Computed values

Crystal & System & Method & Result \\
\hline
neutral complex [Fe(C$_{2}$H$_{4}$NO$_{2}$)(OH)(H$_{2}$O)$_{3}$] in water & octahedral, quintet, ligand bound by 1 amine N and 1 carboxyl O; ligand, in any protonation state: glycinate & ωB97M-V/SMD//B3LYP-D4 with no outer waters & Wiberg bond order between iron and the coordinated carboxyl oxygen 0.18; Wiberg bond index (WBI) for Fe–N(amine) 0.18; Wiberg bond order of the Fe–hydroxide bond 0.35; minimum Fe–water Wiberg bond order 0.11; maximum Fe–OH₂ Wiberg bond index 0.12 \\
aqueous species Fe(C$_{3}$H$_{3}$O$_{4}$)(H$_{2}$O)$_{5}$⁺ & octahedral, quintet, ligand bound by 1 carboxyl O, protonated at carboxyl O; ligand, in any protonation state: malonate & ωB97M-V/SMD//B3LYP-D4 with no outer waters & Wiberg bond order between iron and the coordinated carboxyl oxygen 0.22; Wiberg bond index for Fe–O(aqua) 0.15 \\